Simulation summary

We ran HSE06 on Si on Hf's site in amorphous HfSiO4 (mean over sites) (remark: this method failed its lab check; a learned potential made the glass; the carrier often lies away from the defect) and found that its transition level above valence band (+1/0) is 0.76 eV, its transition level below conduction band (+1/0) is 5.18 eV, its transition level above valence band (0/-1) is 5.47 eV, its transition level below conduction band (0/-1) is 0.47 eV, its transition level above valence band (-1/-2) is 4.96 eV and its transition level below conduction band (-1/-2) is 0.97 eV.